Calculated properties

compound & symmetry & theory & result \\
\hline
NpSrK2O4 & P2/m, #10 & r2SCAN+U & first-neighbor distance r(Np–O) 2.19 Å; first-neighbor distance r(Sr–O) 2.51 Å; first-neighbor distance r(K–O) 2.74 Å \\
Y3Mg3PdAg2 & P-62m & r²SCAN & first-neighbor distance r(Mg–Pd) 2.75 Å; first-neighbor distance r(Mg–Ag) 2.95 Å; first-neighbor distance r(Y–Pd) 3.07 Å \\
BaMg6Au4 & P-6m2 & r²SCAN & first-neighbor distance r(Mg–Au) 2.75 Å; first-neighbor distance r(Ba–Au) 3.53 Å \\
RhCo4Sc5 & P4/mmm, #123 & r²SCAN & first-neighbor distance r(Sc–Co) 2.72 Å; first-neighbor distance r(Sc–Rh) 2.77 Å \\
MnN2H4SO4 & Pccn, #56 & r²SCAN & first-neighbor distance r(N–H) 1.02 Å; first-neighbor distance r(S–O) 1.48 Å; first-neighbor distance r(Mn–O) 2.17 Å \\
PtY4TeS2 & P2/m, #10 & r²SCAN & first-neighbor distance r(Y–S) 2.74 Å; first-neighbor distance r(Y–Pt) 2.84 Å; first-neighbor distance r(Y–Te) 3.02 Å \\
C14H14Au2Cl2FeO2 & P-1 & r2SCAN+rVV10 & first-neighbor distance r(H–C) 1.08 Å; first-neighbor distance r(C–O) 1.30 Å; NN C–C separation 1.41 Å; first-neighbor distance r(Au–C) 1.96 Å; first-neighbor distance r(Fe–C) 2.01 Å; first-neighbor distance r(Au–Cl) 2.30 Å \\
Rh3BiH & Pm-3m & r²SCAN & first-neighbor distance r(Rh–H) 2.02 Å; first-neighbor distance r(Rh–Bi) 2.86 Å \\
CdPd5P & P4/mmm, #123 & r²SCAN & first-neighbor distance r(Pd–P) 2.41 Å; first-neighbor distance r(Pd–Cd) 2.78 Å \\
IrRhEuSi2 & I-4m2, #119 & r²SCAN & first-neighbor distance r(Ir–Si) 2.39 Å; first-neighbor distance r(Rh–Si) 2.39 Å; first-neighbor distance r(Eu–Si) 3.18 Å \\
AlCuPdNi & I-4m2, #119 & r²SCAN & first-neighbor distance r(Ni–Al) 2.56 Å; first-neighbor distance r(Ni–Cu) 2.56 Å; first-neighbor distance r(Pd–Cu) 2.56 Å \\
PdCo4Ti5 & P4/mmm, #123 & r²SCAN & first-neighbor distance r(Ti–Co) 2.59 Å; first-neighbor distance r(Ti–Pd) 2.74 Å \\
NpCa2K2O6 & C2/m, #12 & r2SCAN+U & first-neighbor distance r(Np–O) 2.07 Å; first-neighbor distance r(Ca–O) 2.33 Å; first-neighbor distance r(K–O) 2.76 Å \\
BiAu3Mg2 & P4/mmm, #123 & r²SCAN & first-neighbor distance r(Mg–Au) 2.79 Å; first-neighbor distance r(Au–Bi) 3.23 Å \\
VFeRhPd & P4mm & r²SCAN & first-neighbor distance r(Fe–Rh) 2.58 Å; first-neighbor distance r(V–Rh) 2.65 Å; first-neighbor distance r(Fe–Pd) 2.67 Å \\
InNa2O2F & Pmmn, #59 & r²SCAN & first-neighbor distance r(In–O) 2.12 Å; first-neighbor distance r(Na–F) 2.27 Å \\
Ni2Mg2Ca3As4 & P-3m1, #164 & r²SCAN & first-neighbor distance r(Ni–As) 2.39 Å; first-neighbor distance r(Mg–As) 2.55 Å; first-neighbor distance r(Ca–As) 3.01 Å; first-neighbor distance r(Ca–Ni) 3.13 Å \\
Tc2ReN & P-6m2, #187 & r²SCAN & first-neighbor distance r(Tc–N) 2.13 Å; first-neighbor distance r(Re–Tc) 2.69 Å \\
Tl2HgPuCl6 & R3 & r2SCAN+rVV10 & first-neighbor distance r(Pu–Cl) 2.60 Å; first-neighbor distance r(Tl–Cl) 3.12 Å; first-neighbor distance r(Tl–Hg) 3.43 Å \\
MnCo2 & C2/m & r²SCAN & NN Co–Co separation 2.43 Å; first-neighbor distance r(Mn–Co) 2.50 Å \\
Zr2Fe21B6 & Fm-3m & r²SCAN & first-neighbor distance r(Fe–B) 2.13 Å; NN Fe–Fe separation 2.38 Å; first-neighbor distance r(Zr–Fe) 2.58 Å \\
BiCl2F & Immm & r2SCAN+rVV10 & first-neighbor distance r(Bi–F) 2.25 Å; first-neighbor distance r(Bi–Cl) 2.74 Å \\
BiScP2O8 & P-3m1, #164 & r²SCAN & first-neighbor distance r(P–O) 1.52 Å; first-neighbor distance r(Sc–O) 2.07 Å; first-neighbor distance r(Bi–O) 2.50 Å \\
Au2Mg & Cmcm, #63 & r²SCAN & first-neighbor distance r(Mg–Au) 2.82 Å \\
In3Au2MgCa2 & Cm, #8 & r²SCAN & first-neighbor distance r(Mg–Au) 2.74 Å; first-neighbor distance r(Au–In) 2.82 Å; first-neighbor distance r(Ca–Au) 3.02 Å \\
Ga5Cu2Sc5 & C2/m, #12 & r²SCAN & first-neighbor distance r(Cu–Ga) 2.43 Å; NN Ga–Ga separation 2.61 Å; first-neighbor distance r(Sc–Ga) 2.75 Å; first-neighbor distance r(Sc–Cu) 2.80 Å \\
MgLiNaO2 & P3m1, #156 & r²SCAN & first-neighbor distance r(Li–O) 1.91 Å; first-neighbor distance r(Mg–O) 1.97 Å; first-neighbor distance r(Na–O) 2.41 Å \\
Mo10MgAg6O33 & P1, #1 & r2SCAN+U & first-neighbor distance r(Mo–O) 1.70 Å; first-neighbor distance r(Mg–O) 1.92 Å; first-neighbor distance r(Ag–O) 2.22 Å \\
KCaAt3 & Cmcm & r2SCAN+rVV10 & first-neighbor distance r(Ca–At) 3.19 Å; first-neighbor distance r(K–At) 3.57 Å \\
CrPd12Zn3 & P4/mmm & r²SCAN & first-neighbor distance r(Cr–Pd) 2.73 Å; NN Pd–Pd separation 2.73 Å; first-neighbor distance r(Pd–Zn) 2.73 Å \\
ammonium tetrafluoroaluminate (NH4AlF4) & P42/mbc, #135 & r2SCAN+rVV10 & first-neighbor distance r(N–H) 1.03 Å; first-neighbor distance r(Al–F) 1.77 Å \\
Na3CuSb3 & C2/m & r2SCAN+rVV10 & first-neighbor distance r(Cu–Sb) 2.60 Å; NN Sb–Sb separation 2.84 Å; first-neighbor distance r(Na–Sb) 3.11 Å \\